DFT results

## GaSc2N3 (P-3m1, No. 164)
PBE results
cell volume per atom: 11.0 Å^3/atom

## SnZnO2 (Imma, No. 74)
SevenNet-0+D3(BJ) (machine-learned potential) results
cell volume per atom: 16.0 Å^3/atom

## ZrRu3C (Pm-3m), at 6 GPa
r2SCAN results
cell volume per atom: 13.2 Å^3/atom

## BiMgLi (P4/nmm, No. 129)
r2SCAN results
cell volume per atom: 23.1 Å^3/atom